First-principles data

At the rev-vdW-DF2 level, the reaction Co(tmeda)Cl* → Co(tmeda)* + Cl* on Al/Co-terminated CoAl(110) (tmeda: tetramethylethylenediamine) (remark: the program warned about an electronic state) shows a Co-Cl distance in the transition state (breaking bond) of 2.93 Å, a magnitude of the transition state's imaginary frequency (rigid slab) of 41 cm-1, a net Bader charge on the adsorbate in the transition state of -0.61 e and a zero-point correction to the forward barrier of -0.01 eV.